gaseous ReF2 (name: rhenium difluoride) was studied in ωB97M-V//ωB97X-D3(BJ) (remark: the doublet is spin-contaminated, so the true gap may differ much), where its spin-state splitting E_doublet − E_sextet (electronic energies) equals 0.49 eV.
Within B2GP-PLYP-D3(BJ)//ωB97X-D3(BJ), gaseous WCp(CO) (name: carbonyl(cyclopentadienyl)tungsten) (remark: a ground state's spin is unsure) is found to have a spin-state splitting E_doublet − E_sextet (electronic energies) of -0.29 eV and an electronic energy gap (quartet minus sextet) of 0.20 eV.